Calculations on orthorhombic BaZnMgTe3 (Cmcm, orthorhombic) with GGA-PBEsol yield a volume of 29.6 Å³/atom.

Calculations on monoclinic Sn6Se5Te (C2/m, monoclinic) with GGA-PBEsol yield a volume of 27.1 Å³/atom.

Calculations on hexagonal CaCuP (P63/mmc, hexagonal) with optB88-vdW yield a volume of 18.6 Å³/atom.

Calculations on rhombohedral Sc4Au3In (R-3m, rhombohedral) ((10-10)-plane biaxial strain: +1%) with r²SCAN yield a volume of 20.3 Å³/atom.

With r²SCAN, we obtain for L21 ZrNi2Al a volume of 14.1 Å³/atom.

Calculations on rhombohedral Cd3Hg2S4Se (R3m, rhombohedral) with HSE yield a volume of 26.4 Å³/atom.

Calculations on trigonal BaInSb (P3m1, trigonal) with PET-MAD-S 1.6 (machine-learned potential) yield a volume of 36.3 Å³/atom.

Calculations on cubic Cs2NaInH6 (Fm-3m, cubic) (P = 3 GPa) with r2SCAN+D3(BJ)-ATM yield a volume of 15.4 Å³/atom.